Computed values

The (151) surface of TiMn8Ir5 in Cmmm was studied in r²SCAN, where its surface formation energy equals 2.18 J/m^2. The (011) surface of RbLi(NO3)2 in Pc was studied in r²SCAN, where its surface formation energy equals 0.21 J/m^2. Within r2SCAN+rVV10, Co2Mn3SiO10(OH)2(100) surface in P2/m, no. 10 is found to have a surface formation energy of 1.34 J/m^2. Ba2Sr2MnFeTaWO12(11-20) surface in R3, no. 146 was studied in r²SCAN, where its surface formation energy equals 1.11 J/m^2. Within r²SCAN, ZnGaAsS(11-20) surface in R3m, no. 160 is found to have a surface formation energy of 0.59 J/m^2. BaSm2MnHPO2F2(01-18) surface in R3m, no. 160 was studied in r²SCAN, where its surface formation energy equals 0.80 J/m^2. Within r²SCAN, Be6Al2O9(2-1-11) surface in P-31m, no. 162 is found to have a surface formation energy of 1.78 J/m^2. Within r²SCAN, ThMn2AlGe(102) surface in I4mm, no. 107 is found to have a surface formation energy of 1.50 J/m^2. Within r²SCAN, the (101) surface of ThCo2 in I41/amd is found to have a surface formation energy of 1.65 J/m^2. Within r²SCAN, Ba2Sr(BO3)2(11-2) surface in C2/m, no. 12 is found to have a surface formation energy of 0.45 J/m^2. Within r2SCAN+U+rVV10, delafossite copper indium oxide(01-12) surface in R-3m, no. 166 is found to have a surface formation energy of 0.98 J/m^2. Within r2SCAN+rVV10, the (111) face of zinc tin antimonide (ZnSnSb2) in F-43m, no. 216 is found to have a surface formation energy of 0.48 J/m^2. Within r²SCAN, TiTa2W2B4C3(20-23) surface in P-6m2, no. 187 is found to have a surface formation energy of 3.58 J/m^2. Within PBEsol, tetragonal barium iron arsenide(105) surface is found to have a surface formation energy of 0.95 J/m^2. Zr8CoNi5Pd3Pb8(10-14) surface in R3m, no. 160 was studied in PBEsol, where its surface formation energy equals 1.66 J/m^2. The (001) face of niobium oxide phosphate (NbO(PO4)) in P-4m2, no. 115 was studied in r²SCAN, where its surface formation energy equals 0.93 J/m^2. Within r²SCAN, the (110) surface of Cd6GaCr16GeAsS31 in Cm is found to have a surface formation energy of 0.75 J/m^2. Within r2SCAN+D4, chalcopyrite ZnGeSb2(101) surface (remark: may be polar) is found to have a surface formation energy of 0.73 J/m^2. The (110) surface of MnPd2 in P4/mmm was studied in r²SCAN, where its surface formation energy equals 1.72 J/m^2. CoPd5Si2(010) surface in P2_1/m, no. 11 was studied in r²SCAN, where its surface formation energy equals 1.67 J/m^2. Within r²SCAN, BaIn2Ge6As2(11-20) surface in P6_3/mmc, no. 194 is found to have a surface formation energy of 0.87 J/m^2. K3Cu2O5(100) surface in Cmmm, no. 65 was studied in r2SCAN+U, where its surface formation energy equals 0.19 J/m^2. Within r²SCAN, Y3Rh2Sb3(101) surface in P2_1/m, no. 11 is found to have a surface formation energy of 0.90 J/m^2. Within r²SCAN, the (11-20) surface of Ca3P2 in R-3c is found to have a surface formation energy of 0.82 J/m^2.